First-principles data

compound  space group  system  functional  remark  result
NiSi  Pnma  Pt_Ni–C_Ni pair (with C off-center), MnP-type structure, 96-site supercell, pair separation 3.40 Å, lattice-site separation 3.85 Å, 2 shared host neighbors, C coordinated by 4 Si and 1 Ni  RPBE on rescaled r2SCAN geometries  not checked against measurements; may include binding to the vacancy beside C; the interaction reaches far, so further shells and periodic images may matter  E_bind (> 0 attractive, < 0 repulsive) 0.097 eV
pristine (111) facet of Ir  -  ordered monolayer of the carboxylic acid C7H5F9O2 (R-COOH → RCOO* + ½ H2, R = 1H,1H,2H,2H-perfluorohexyl), 1-molecule cell, 2.62 molecules/nm²  BEEF-vdW on rev-vdW-DF2 geometries  not checked against measurements  φ (uncoated substrate) 5.72 eV
adsorbate-free 4H-SiC(11-20) surface  -  surface Si atom (bonded to 3 C, and to N of the adsorbate; 0.1 Å below the adsorbate-free surface's top heavy atom) beside intact adsorbed aniline, coverage = 0.93/nm2  PBEsol ΔSCF on r2SCAN+rVV10 geometries  -  Si 2p3/2 BE (vs. E_vac of the adsorbate-free surface, one-point calibration to experiment) 105.55 eV; silicon 2p3/2 core-electron binding energy shift (ΔCEBE) from the same level in the substrate -0.02 eV
gas-phase dissociative ionization e⁻ + ScH(tBu)2 → Sc(tBu)2⁺ (rearranged) + H + 2 e⁻  -  -  PBE0-D3(BJ)//ωB97X-D3(BJ)  not checked against measurements  Eth (thermochemical, 0 K) 7.87 eV
decomposition of AlH(CH3)2* to Al(CH3)2* + H* over aluminum-terminated Al3Ta(110) with preadsorbed iodine (5.7 atoms/nm²)  -  simulation cell of 1.4 nm² in the surface plane  rev-vdW-DF2  this method missed its lab check on clean surfaces' barriers; an adsorbed state may be short-lived  activation energy from the adsorbed reactant 0.35 eV; activation energy of the reverse reaction from the separately adsorbed products 0.80 eV
hydroxylated β-Ga2O3(010), with 5.8 terminal OH and 5.8 bridging OH per nm²  -  surface O atom (bonded to 2 Ga, and to Si of the adsorbate; 0.6 Å below the adsorbate-free surface's top heavy atom) beside the adsorbed product of the step O-H* + Si2Cl6 → O-Si(SiCl3)Cl2* + HCl (SiCl3 = trichlorosilyl), coverage 0.73 per nm²  r2SCAN+rVV10  the product may have lower forms  distance from O to its nearest bonded Ga neighbour 1.82 Å; maximum bond distance r_max(O–Ga) 2.10 Å; O–Si(ads) bond length 1.65 Å
NbSi2  P6222  Ni on Si's site  RPBE on r2SCAN geometries  not checked against measurements  Ni impurity formation energy, referenced to bulk Ni and bulk Si 0.83 eV
gallium zinc oxide (amorphous, 2 Ga per 1 Zn)  -  O atom (neighbours Ga at 1.83 Å (which has 4 O), Ga at 1.89 Å (4 O), Ga at 1.91 Å (5 O)), non-defective cell, melt-quench realization 7, spectrum broadened by 1 eV, photon energies calibrated using the experimental ZnO peak  LAK with a full core hole on r2SCAN geometries  not checked against measurements; a learned potential made the glass  cross section at the 1st of 2 maxima in the O K-edge NEXAFS spectrum 1.32 Mb; maximum cross-section σ_max of O K-edge absorption peak 2 of 2 0.71 Mb
indium zinc oxide (amorphous, 2 In per 1 Zn)  -  Zn atom (bonded to 4 O; to 5 O without the defect; 3.04 Å from the defect) at an O vacancy with one H 3.7 Å away (charge -1; as H on metal; the missing O was bonded to 1 In and 2 Zn; the metals nearest to the vacant site are Zn at 1.7 Å, In at 1.8 Å, Zn at 1.8 Å, Zn at 3.0 Å and In at 3.4 Å)  HSE06 on r2SCAN geometries  such values missed their lab check; a learned potential made the glass; it may ionize in a larger cell; metals trap two of the electrons, and in HSE06 such forms are almost never as stable as charge +1  ⁶⁷Zn C_Q -29.3 MHz
gallium zinc oxide (amorphous, 1 Ga per 5 Zn)  -  Zn atom (bonded to 3 O; to 4 O without the defect; 2.61 Å from the defect) at an O vacancy holding one H (charge +1; as H on metal; the missing O was bonded to 2 Ga and 1 Zn; nearest metals Ga at 1.9 Å, Ga at 2.0 Å, Zn at 2.6 Å, Zn at 3.0 Å and Zn at 3.4 Å)  LAK on r2SCAN geometries  such values missed their lab check; a learned potential made the glass  ⁶⁷Zn C_Q 49.0 MHz
wurtzite AlN alloyed with Y at 33.3% of the cation sites  -  biaxially strained (+3%) (0001) film, single Al32Y16N48 SQS, coherent polarization reversal through the layered hexagonal phase  LDA  not checked against measurements  ferroelectric switching barrier 158.0 meV per formula unit; end-point energy difference of the switching path (final minus initial) at fixed dopant arrangement 0.9 meV per formula unit
OH-terminated α-cristobalite SiO2(101) with 4.9 OH nm⁻² as single silanols  -  reaction O-H* + ScCp3 → O-Sc(C5H5)2* + CpH (first ligand exchange), periodic cell with a 1.63 nm² cross section  r2SCAN+rVV10  -  final length of the Sc-O bond formed in the reaction 2.03 Å
gas-phase dissociative ionization e⁻ + S(NHMe)(NEtMe) → S(NEtMe) + NHMe⁺ (rearranged) + 2 e⁻  -  -  r2SCAN-D4//ωB97X-D3(BJ)  not checked against measurements  Eth (thermochemical, 0 K) 8.18 eV
gaseous Ti(NMe2)(OH)2  -  name: (dimethylamido)dihydroxotitanium  binary-encounter-Bethe (BEB) theory on G0W0 levels//ωB97X-D3(BJ)  not checked against measurements  electron collisional ionisation rate coefficient in a Maxwellian plasma with kT_e = 2 eV 6.8e-16 m³/s; electron collisional ionisation rate coefficient in a Maxwellian plasma with kT_e = 3 eV 4.4e-15 m³/s; electron collisional ionisation rate coefficient in a Maxwellian plasma with kT_e = 5 eV 2.5e-14 m³/s; electron collisional ionisation rate coefficient in a Maxwellian plasma with kT_e = 10 eV 1.2e-13 m³/s
MgSiO3 in non-crystalline form  -  reaction Mg-O + H2 → Mg-H + H-O of one molecule with one Mg-O bond, at one 2.01 Å bond chosen for a low-lying TS, where the attacked Mg has 4 O neighbors and the leaving O has 1 Si and 3 Mg, at 88°, 91° and 122° to the bond  r2SCAN+rVV10  this method missed its lab check on reaction energies; a learned potential made the glass; other bonds change too; the search is unsure in glasses with a metal; includes a lasting rearrangement of the glass  reaction Gibbs energy at 25 °C and 1 bar partial pressure of each gas 1.66 eV
wurtzite GaN  P63mc  Li on Ga's site next to Sc on Ga's site, charge -2, atom: Sc with 4 N at 1.98 to 2.12 Å, part of the defect  r2SCAN ΔSCF  such values missed their lab check, which had only other elements  Sc 2p core-level shift with respect to Sc_Ga in the 0 charge state -1.05 eV; initial-state Sc 2p binding-energy shift with respect to the Sc_Ga defect with charge 0 -1.05 eV; final-state contribution to the Sc 2p core-level shift relative to Sc on the Ga site in charge state 0 0.00 eV
monoclinic ZrO2  -  substitutional C on the O site adjacent to substitutional N on the O site, charge 0, spin 1/2, on the O site with 4 Zr at a mean 2.21 Å and the O site with 3 Zr at a mean 2.09 Å, about C1 symmetry, nucleus: Zr with 6 O at 2.07 to 2.31 Å and 1 C at 2.41 Å, 3.69 Å from the atom with the most spin  HSE06  this charge is never the stable one; the isotropic part is numerically unsure by about 3 MHz; the isotropic part lacks core polarization  ⁹¹Zr isotropic hyperfine coupling constant -8.20 MHz
CdSe  F-43m  decohesion between adjacent (100) planes, cleaved between atomic layers 1.53 Å apart, one surface Se-terminated and the other Cd-terminated  r2SCAN  on a k-mesh that may miss the band edges  computed band gap at a rigid opening of 1.05 Å 0.00 eV; computed band gap at a rigid opening of 1.4 Å 0.00 eV; computed band gap at a rigid opening of 1.9 Å 0.00 eV; computed band gap at a rigid opening of 2.6 Å 0.00 eV; computed band gap at a rigid opening of 3.6 Å 0.00 eV
indium gallium oxide (amorphous, 2 In per 1 Ga)  -  In atom (bonded to 5 O; 3.11 Å from the defect) at interstitial H (charge +1; as a hydroxyl; nearest metals In at 2.5 Å, In at 2.6 Å, In at 2.8 Å, Ga at 2.8 Å and In at 3.1 Å)  r2SCAN  not checked against measurements; a learned potential made the glass; without the cell's charged background, about 0.2 eV higher per unit of positive charge; with the core hole its sign may differ  initial-state ΔBE(In 1s) vs. the In mean in the defect-free film 0.26 eV; ΔEB(In 1s, initial state) with respect to the same site in the defect-free cell 0.15 eV
the reaction AlI2* → AlI* + I* on Al/Cu-terminated θ-CuAl2(101)  -  -  RPBE//rev-vdW-DF2  this method puts whole depositions too far uphill  reaction energy for separately adsorbed reactants and products -0.32 eV
Hf–O bond cleavage of the Hf(OH)3–OAl(OH)2(H2O) cluster (a doped/mixed HfO2 model) by HF plus H3O⁺ in water  -  explicit solvation by 3 extra waters, 1 molar etchant in preassociated form, bond from metal to entering group formed first  LC-ωPBE-D3(BJ)/SMD//B3LYP-D4  this method missed its lab check; the change with temperature is unreliable; the metal has fewer neighbors than in many solids, so may react far more easily than its film; the metal may hold too few waters; ωB97M-V's barriers on metals are below measured ones; forms with a further bridge, which can be much lower, were left out  base-10 logarithm of the per-bond Eyring rate in s⁻¹ at 80 °C and a pre-associated etchant concentration of 1 mol L⁻¹ 5.0
HfF4 + SiHCl3 → Hf(SiCl3)F3 + HF (silylation, gas phase)  -  -  r2SCAN-D4//ωB97X-D3(BJ)  not checked against measurements; the saddle lies below the separated products  enthalpy barrier at 298 K with respect to the free reactants on the singlet potential energy surface 185.1 kJ mol⁻¹
gadolinium-doped Hf0.25Zr0.75O2, monoclinic P21/c polymorph, 6.25% cation-site substitution, 1.56% of O sites vacant as compensation  -  fully relaxed, single Zr23Hf7Gd2O63 SQS  r2SCAN+rVV10  not checked against measurements  energy difference from the polar Pca2_1 phase, E − E(Pca2_1) -24.4 meV per formula unit
alpha-Al2O3  -  Rh interstitial defect, charge +1, spin 1, about S6 symmetry, nucleus: Al with 6 O at 1.83 to 1.98 Å, 3.7 Å from the atom with the most spin, mean of 6 alike  DD-PBE0 on HSE06 geometries  the isotropic part lacks core polarization  isotropic ²⁷Al HFCC 2.76 MHz; axial part b of the aluminum-27 hyperfine interaction (A∥ = A_iso + 2b) 0.54 MHz